PBE run on SrGeO3 (space group R32), at 10 GPa (remark: without LO-TO splitting) finished: highest-frequency Γ mode without LO–TO splitting = 770 cm-1